Calculations on CoAlO3 [#14] (spin polarisation off) with r²SCAN+U yield a calculated smallest direct band-gap energy Eg,dir of 2.70 eV.

Calculations on niobium digermanide [#70] (spin polarisation off) with r2SCAN yield a calculated density of 8.08 g/cm³, a cohesive energy of 5.02 eV atom⁻¹ and a N(EF) of 0.334 per eV per atom. In experiments on NbGe2 (CrSi2 type, P6222), the density is 8.295 g/cm³ (X-ray density).

With r2SCAN, we obtain for Ta3Fe2Si [#6] a largest atom-resolved magnetic moment of 2.40 μ_B, a saturation magnetisation μ_0M_s of 0.01 T, an abs(P(EF)) of 1 % and an E(lowest non-FM order) − E(FM) of -25 meV per magnetic atom.

With r2SCAN, we obtain for LiMnCoSb [#216] a total magnetic moment per atom of 1.0 μB per atom.

With r2SCAN, we obtain for the (100) surface of LiCd2InTe4 [I-4] a surface energy of 0.5 J m⁻².

With r2SCAN, we obtain for Mn2CuZn [#99] a calculated density of 7.33 g/cm³, a decomposition energy ΔEd (compound minus competing phases) of 40 meV/atom, a cohesive energy of 3.03 eV atom⁻¹ and a N(EF) of 0.25 per eV per atom.

With r2SCAN, we obtain for MnCr2VTe6 [R-3] a mean atomic volume of 26 A^3/atom.

With HSE06, we obtain for alpha-NiS [P63/mmc] a calculated smallest direct band-gap energy Eg,dir of 2.56 eV.